compound, space group, system, functional, result
rhombohedral Fe7Rh, No. 166, "neutral Rh vacancy defect, 32-atom cell", PBEsol, electronic DOS in a window of about ±0.4 eV centered on the Fermi energy 1.004 states/eV per atom; electron spin polarization in an energy window around E_F 10.89 %; total spin magnetic moment of the cell 68.36 Bohr magnetons; largest local magnetic moment (spin contribution) 2.540 Bohr magnetons
tetragonal Hf4N5, No. 87, "neutral N vacancy defect (5-fold site), 36-atom cell", PBEsol, electronic DOS in a window of about ±0.4 eV centered on the Fermi energy 0.209 states/eV per atom
rhombohedral Co3PtSc2, No. 166, "neutral Sc vacancy defect, 24-atom cell", HSE06, electronic DOS in a window of about ±0.4 eV centered on the Fermi energy 0.388 states/eV per atom; electron spin polarization in an energy window around E_F -24.38 %; total spin magnetic moment of the cell 17.17 Bohr magnetons; largest local magnetic moment (spin contribution) 2.004 Bohr magnetons
orthorhombic Ir4La2SbSn3, No. 21, "Ba dopant on a La site, 1 in 6", r2SCAN, electronic DOS in a window of about ±0.4 eV centered on the Fermi energy 0.462 states/eV per atom
tetragonal F6Na2Nb, No. 136, "Sn dopant on a Nb site, 1 in 4", r2SCAN+D3(BJ)-ATM, electronic DOS in a window of about ±0.4 eV centered on the Fermi energy 0.651 states/eV per atom
tetragonal AuIn8Y2, No. 123, -, r2SCAN, electronic DOS in a window of about ±0.4 eV centered on the Fermi energy 0.389 states/eV per atom
monoclinic AgCsF3, No. 12, -, r2SCAN, electronic DOS in a window of about ±0.4 eV centered on the Fermi energy 0.263 states/eV per atom
hexagonal In2MnTi6, No. 189, "Zn dopant on an In site, 1 in 6", LDA, electronic DOS in a window of about ±0.4 eV centered on the Fermi energy 1.262 states/eV per atom